Computed values

tetragonal In(101) deposited on hexagonal RhTe(10-10) | r2SCAN+rVV10 | ideal work of separation 1.29 J/m^2 | minimum distance across the interface d_min 2.67 angstrom | ΔΦ (In relative to RhTe) -0.793 eV
rhombohedral LaCuO2(01-12)/rhombohedral CuGaO2(01-12), fit 2 | r2SCAN+rVV10 with HSE06 band edges | valence band offset (LaCuO2 relative to CuGaO2) -0.567 eV | conduction band offset (LaCuO2 relative to CuGaO2) 0.809 eV
Cmcm Y3Ge4(001) on Pmc21 InGaN2(100) [wurtzite (11-20)] | r2SCAN+rVV10 with HSE06 band edges (remark: this method failed a lab check: a barrier's change between two metals on one substrate) | ΦBn -0.0471 eV | ΦBp 1.64 eV
Fm-3m HfC(100) on P4/nmm NdOBr(001) | r2SCAN+rVV10 with HSE06 band edges (remark: this method failed a lab check: a barrier's change between two metals on one substrate; 4f levels left out) | ΦBn 1.59 eV | ΦBp 3.90 eV
P42/mcm AgTaF6(110) on Fd-3m Si(110) | r2SCAN+rVV10 | ideal work of separation 1.23 J/m^2 | minimum distance across the interface d_min 1.73 angstrom | interface dipole Δ 0.303 eV
cubic Rh(110) deposited on orthorhombic CaTiO3(100) | r2SCAN+rVV10 (remark: this method failed a lab check: work of separation) | ideal work of separation 1.65 J/m^2
GaP0.75Sb0.25/GaAs on GaAs(001) | HSE06+SOC | valence band offset (GaP0.75Sb0.25 relative to GaAs) 0.0769 eV | calculated Eg(GaP0.75Sb0.25) 1.47 eV | calculated Eg(GaAs) 1.30 eV
cubic TiNiSn(110) with a cubic SrTl(110) overlayer, fit 2 | r2SCAN+rVV10 with HSE06 band edges (remark: this method failed a lab check: a barrier's change between two metals on one substrate) | ΦBn 0.0366 eV | ΦBp 0.559 eV
cubic PbTe(100)/cubic RbCl(100) | r2SCAN+rVV10 with HSE06 band edges | valence band offset (PbTe relative to RbCl) 3.10 eV | conduction band offset (PbTe relative to RbCl) -2.80 eV
P4/mbm Mo3B2(100) on C2/m MgV2O6(001) | r2SCAN+rVV10 with HSE06 band edges (remark: this method failed a lab check: a barrier's change between two metals on one substrate) | ΦBn 0.682 eV | ΦBp 3.30 eV
monolayer MoSi2N4 on Al(110) | r2SCAN+rVV10 | unrelaxed interfacial cleavage energy 0.278 J/m^2 | interfacial separation d_int 3.46 angstrom | contact work function 4.04 eV | vacuum level (VL) shift due to the added sheet -0.316 eV
Ir(111) on ZnTiO3(10−14) (ilmenite structure) | r2SCAN+rVV10 | equilibrium interface separation deq 1.58 angstrom
P63/mmc Zr(10-11) on I-42d CuAlS2(101) | r2SCAN+rVV10 with HSE06 band edges (remark: this method failed a lab check: a barrier's change between two metals on one substrate) | ΦBn 1.39 eV | ΦBp 1.74 eV
rhombohedral GeSb2Te4(0001)/cubic K2PdCl6(111) | r2SCAN+rVV10 with HSE06 band edges | valence band offset (GeSb2Te4 relative to K2PdCl6) 2.17 eV | conduction band offset (GeSb2Te4 relative to K2PdCl6) 0.256 eV
hexagonal Tl(0001) deposited on rhombohedral In5Cl9(01-12), fit 2 | r2SCAN+rVV10 (remark: this method failed a lab check: work of separation) | ideal work of separation 0.261 J/m^2
cubic Pt(110) deposited on hexagonal GaN(11-20), fit 2 | r2SCAN+rVV10 | minimum distance across the interface d_min 2.07 angstrom | interface dipole Δ 0.594 eV
orthorhombic MgNb2O6(100)/hexagonal GaN(11-20) | r2SCAN+rVV10 with HSE06 band edges | valence band offset (MgNb2O6 relative to GaN) -2.04 eV | conduction band offset (MgNb2O6 relative to GaN) -0.0601 eV
cubic NaI(100) deposited on orthorhombic Ca3VN3(100) | r2SCAN+rVV10 | ideal work of separation 0.528 J/m^2 | minimum distance across the interface d_min 2.43 angstrom | interface dipole Δ 1.03 eV
NaTaO3/KTaO3 on K0.5Ag0.5TaO3(001) | a dielectric-dependent hybrid+SOC | valence band offset (NaTaO3 relative to KTaO3) 0.00474 eV | calculated Eg(NaTaO3) 4.17 eV | calculated Eg(KTaO3) 3.81 eV
AlGaAg2Te4(1 1 0) (I-4) | r2SCAN (remark: perhaps lowered by a distortion) | surface energy σ 0.5 J/m^2
monoclinic TiS3(001) deposited on tetragonal SnO2(110), fit 2 | r2SCAN+rVV10 | ideal work of separation 0.359 J/m^2 | minimum distance across the interface d_min 3.02 angstrom | interface dipole Δ -0.355 eV
vertical PtO2/WSTe heterostructure of monolayers | HSE06 with r2SCAN's spin-orbit shift (remark: unreliable, as it has next to no gap) | calculated Eg(WSTe) 1.65 eV | calculated Eg(PtO2) 3.43 eV
cubic CoAl(100) deposited on tetragonal AgAlTe2(103), fit 2 | r2SCAN+rVV10 | minimum distance across the interface d_min 2.35 angstrom | interface dipole Δ -1.36 eV
tetragonal CuInTe2(001) with a cubic ZrN(100) overlayer | r2SCAN+rVV10 with HSE06 band edges (remark: this method failed a lab check: a barrier's change between two metals on one substrate) | ΦBn 0.732 eV | ΦBp 0.0992 eV